DFT results

According to RPBE, Ti diffusion along the coincidence interface of Cu(111) with bcc Ta(110) (matched at 14:10 surface cells, rotated by 10.2°, Ta strained by 3.1% and -2.7%) (remark: the same calculation in r2SCAN missed its lab check; an idealized interface) has a migration barrier of the pair of substitutional Ti and a vacancy on Cu sites (along [-101]) of 0.91 eV and a migration barrier of the pair of substitutional Ti and a vacancy on Cu sites (along [1-21]) of 0.91 eV.